Calculated properties

| Crystal | Symmetry | Case | Functional | Remark | Result |
|---|---|---|---|---|---|
| clean Si(001)-2×1, with its top layer of Sb | - | neutral Sb atom on Si's site, 2.36 nm² cell | HSE06-D3(BJ)//r2SCAN+rVV10 | r2SCAN+rVV10 missed its lab check; includes a rearrangement of the surface; its electronic state is in doubt | ΔE_seg (L9 → L3, sub-dimer-row site), <0 favourable 0.17 eV |
| GaN (wurtzite), La content 4.17% of cation sites | - | stress-free, one quasi-random Ga46La2N48 cell, uniform polarization reversal through the layered hexagonal structure | LDA | the same calculation in r2SCAN+rVV10 missed its lab check; real films switch at far lower fields | Ec,int from the path's maximum slope, forward direction 39.3 MV/cm; homogeneous-switching coercive field from the path's steepest slope, backward 39.3 MV/cm |
| initially clean wurtzite ZnO(10-10) surface after adsorption of 17.9 H atoms per nm² | - | 1.34 nm² cell | r2SCAN+rVV10 | a rebuilt layer, which a real surface needn't reach; from a provisional projection | average ICOHP of uncleaved oxygen–zinc back bonds before the surface is modified (raised surface O with 1 added H attached) -2.20 eV; mean ICOHP after surface treatment for the intact oxygen–zinc back bonds of a lifted surface O attached to 1 added H -2.12 eV |
| AlN(0001) with 75% NH2 and 25% NH3 on the top-layer Al sites | - | C atom (bonded to 3 H and Al; one of 2 alike) of intact adsorbed AlMe2Cl, coverage 1.00 per nm² | r2SCAN+rVV10 | the slab has an unscreened polarization field | minimum C–H bond length 1.09 angstrom; d_max(C–H) 1.10 angstrom; bonded C–Al distance 1.97 angstrom; vertical offset Δz from the highest non-H atom of the pre-adsorption surface 2.8 angstrom |
| SrTiO3 (perovskite, 4 f.u. cell, 1 Hf in place of Ti) | - | (001) film at +2% biaxial strain, space group P1, pseudocubic axes a ≤ b | PBEsol | the same calculation in r2SCAN+rVV10 missed its lab check; for one orientation of the dopants; the cell is polar, so this may be a frozen ferroelectric's response; r2SCAN+rVV10 missed a lab check of how strain shifts anatase's soft mode; omits the quantum motion that keeps real SrTiO3 non-polar | soft-mode wavenumber along a 66 1/cm; frequency of the soft mode polarized along b 55 1/cm; wavenumber of the soft transverse optical phonon polarised along c 109 1/cm; fractional soft-mode contribution to ε_ion along a 0.12; soft-mode fraction of the ionic dielectric tensor component ε_ion,bb 0.22; relative contribution of the soft mode to the lattice dielectric constant along c 0.38 |
| bare TiN(100) surface | - | recoil ejection of N from the surface, kick along the outward normal to the N atom, which has 5 N-Ti bonds to the surface and is outermost, 0.71 nm² cell at 0 K, one trajectory after a recoil of 9.635 eV | r2SCAN molecular dynamics | - | mag. moment on the N (atomic spheres, 4.76 fs) 0.00 μ_B; mag. moment on the N (atomic spheres, 9.96 fs) 0.00 μ_B; mag. moment on the N (atomic spheres, 14.99 fs) 0.00 μ_B; mag. moment on the N (atomic spheres, 22.7 fs) 1.05 μ_B; mag. moment on the N (atomic spheres, 33.5 fs) 1.45 μ_B; mag. moment on the N (atomic spheres, 45.77 fs) 1.66 μ_B |
| β-phase Si3N4(0001) (areal densities: OH 6.0 nm⁻², NH 6.0 nm⁻²) | - | ordered monolayer of the aminosilane C12H29NSi (O-H* + R-SiMe2(NMe2) → O-SiMe2R* + HNMe2, R = octyl), 2 molecules per nm², 1 per cell | r2SCAN+rVV10 on rev-vdW-DF2 geometries | not checked against measurements | reaction energy per molecule relative to the uncoated surface and gas-phase molecules (negative = favorable) -1.32 eV |
| zinc blende Si0.5Ge0.5 | - | Cr(i) center, an ordered alloy, in its lowest form at each charge | r2SCAN | not checked against measurements | relaxation volume of the defect with charge +1, electron chemical potential at the VBM 10.9 Å^3; V_rel (q = +1, EF = CBM) 8.1 Å^3; slope of defect formation energy vs. (001) biaxial tensile strain, charge state +1, Fermi level at VBM -74 meV/%; linear coefficient of E_f(ε) for uniaxial stress in the [110] direction, ε > 0 in tension, charge state +1, εF at the VBM -36 meV/% |
| MoOI on Mo(321) | - | - | detailed balance with unit sticking on rev-vdW-DF2 | this method missed its lab check on binding energies | lg(k_des/s⁻¹) at T = 200 °C -60.9; lg(k_des/s⁻¹) at T = 300 °C -47.1; lg(k_des/s⁻¹) at T = 400 °C -37.4 |
| a-ZrO2/a-Al2O3 stack | - | O atom (bonded to 3 Zr at 2.08 to 2.31 Å; 5.2 Å from the defect's centre; 4.5 Å into the amorphous ZrO2 from the interface) at an O vacancy (charge +1; spin moment 1 μB; 1.7 Å into the amorphous ZrO2 from the interface) in a stack | PBEsol ΔSCF on HSE06 geometries | atoms' shifts narrowly missed their lab check; one small model of the interface; the mean of any spin-split line; includes a wider rearrangement of the stack; the carrier is trapped on other atoms nearby | ΔBE(O 1s) vs. the interior mean of defect-free amorphous ZrO2 0.21 eV |
| anatase-phase TiO2/GeO2 superlattice with (001) interfaces | - | 2 and 2 cation planes in turn, stress-free, space group P21/m, the ideal anatase cell's axes a ≤ b | PBEsol | not checked against measurements | a 3.692 angstrom; unit-cell edge length b 3.739 angstrom; lattice constant c 9.543 angstrom; volume per formula unit 32.93 Å^3; largest departure of a unit-cell angle from 90° 0.9 ° |
| thermal atomic layer deposition of iridium on the Ir(111) surface from Ir(EtCp)(chd) followed by H2O | - | doses: 10 Pa for 2 s then 100 Pa for 10 s, with 5 s purges, chd: 1,3-cyclohexadiene | a mean-field microkinetic model on optB88-vdW//rev-vdW-DF2 (worse than guessing on published processes) | this model missed its lab check; the model has no sink for the precursor's carbon, so any that stays limits growth; self-limited growth | net Ir atom uptake per ALD cycle at 400 °C 2.0 atoms/nm² |
| pair of neutral Ba and Ta atoms in vacuum | - | lowest electronic state found | scalar-relativistic r2SCAN | - | HOMO level at 0.9 Å separation -3.77 eV; HOMO level at 1 Å separation -3.63 eV; HOMO level at 1.1 Å separation -3.60 eV; HOMO level at 1.2 Å separation -4.13 eV; HOMO level at 1.3 Å separation -4.03 eV; HOMO level at 1.4 Å separation -3.60 eV |
| amorphous ternary oxide containing indium and gallium in a mole ratio of 3 to 1 | - | O atom (bonded to 2 In and 1 Ga at 1.85 to 2.12 Å), defect-free, quenched sample 2 | HSE06 on r2SCAN geometries | such values missed their lab check; a learned potential made the glass | electric quadrupole coupling constant C_Q of the O-17 nucleus 4.79 MHz |
| rhombohedral dibismuth tritelluride | - | Cr(i) center, with the pure elements as reservoirs | rev-vdW-DF2 with HSE06 band edges | a lower state may be missing; not checked against measurements | defect formation energy at mid-gap 0.89 eV; energetically most favorable charge state, Fermi level halfway between VBM and CBM 2 e |
| free-standing ZrO2 slab (parent phase: polar orthorhombic Pca21, orientation: (001), cation layers: 8) | - | polar axis c, in-plane lattice relaxed, with areas as cut, bare, faces named by its polarization as cut | LDA on r2SCAN+rVV10 geometries | not checked against measurements; the film left that phase as it relaxed, and what it became depends on the search | slab energy in excess of the bulk crystal divided by the total area of both surfaces 1.473 J/m^2; excess energy over the monoclinic bulk crystal (space group P21/c) 346.8 meV per cation; vacuum level difference between the polar faces (positive minus negative) 0.00 eV |
| amorphous ternary oxide containing gallium and zinc in a mole ratio of 1 to 5 | - | Zn atom (bonded to 4 O; 2.61 Å from the defect) at interstitial H (charge +1; as a hydroxyl; nearest metals Zn at 2.4 Å, Zn at 2.6 Å, Zn at 2.6 Å, Zn at 2.6 Å and Zn at 2.7 Å) | HSE06 on r2SCAN geometries | such values missed their lab check; a learned potential made the glass | ⁶⁷Zn quadrupole coupling C_Q (eQV_zz/h) 21.3 MHz |
| RhSi | Pnma | H trapped at a vacancy of Si | r2SCAN+rVV10 on rescaled r2SCAN geometries | not checked against measurements | base-10 logarithm of the number of vacancies per host atom needed to bind half of the hydrogen atoms at 100 °C -16.4; base-10 logarithm of the number of vacancies per host atom needed to bind half of the hydrogen atoms at 400 °C -9.2; base-10 logarithm of the number of vacancies per host atom needed to bind half of the hydrogen atoms at 800 °C -5.7 |
| the gas-phase dissociation SiF3(dmp) → SiF3 + dmp | - | dmp: 3-dimethylaminopropyl | PBE0-D3(BJ)//ωB97X-D3(BJ) | not checked against measurements | D_0 4.22 eV |
| pristine GaAs(110) | - | surface As atom (bonded to Ga, and to 2 O of the adsorbate; 1.4 Å above the adsorbate-free surface's top heavy atom) beside reacted O3 (split into O2 (on As and Ga) and O (on Ga)), coverage 0.74 per nm² | r2SCAN ΔSCF on r2SCAN+rVV10 geometries | its lab check passed, but had no case like this; other products may be lower | initial-state contribution to the substrate-referenced arsenic 3d5/2 binding-energy shift 1.62 eV |
| Ga2O3 in the amorphous phase | - | O atom (bonded to 4 Ga; 2.34 Å from the defect) at an O vacancy (charge 0; the missing O was bonded to 3 Ga; nearest metals Ga at 1.3 Å, Ga at 1.7 Å, Ga at 2.4 Å, Ga at 3.3 Å and Ga at 3.7 Å) | r2SCAN | such values missed their lab check; a learned potential made the glass | electric quadrupole coupling constant C_Q of the O-17 nucleus -1.97 MHz; asymmetry parameter of the nuclear quadrupole interaction 0.47 |
| amorphous In-Ga-Zn oxide (In:Ga:Zn = 3:1:2) | - | O atom (bonded to 3 In and 1 Ga at 1.88 to 2.29 Å), defect-free, quenched sample 5 | LAK on r2SCAN geometries | such values missed their lab check; a learned potential made the glass | electric quadrupole coupling constant C_Q of the O-17 nucleus 1.70 MHz |
| amorphous In-Ga-Zn oxide (In:Ga:Zn = 5:1:6) | - | In atom (bonded to 5 O; 2.82 Å from the defect) at interstitial H (charge +1; as a hydroxyl; nearest metals In at 2.6 Å, In at 2.6 Å, In at 2.7 Å, In at 2.8 Å and Zn at 3.5 Å) | HSE06 on r2SCAN geometries | such values missed their lab check, which had only other elements; a learned potential made the glass; includes a lasting rearrangement of the glass | ¹¹⁵In nuclear quadrupole coupling constant (C_Q) 206 MHz |
| one Au atom on an unsupported 1H-MoS2 monolayer in which a single Mo is replaced with Nb | - | where it lands | r2SCAN+rVV10 | this method missed its lab check | perpendicular distance from the mid-plane of the sheet 3.69 angstrom |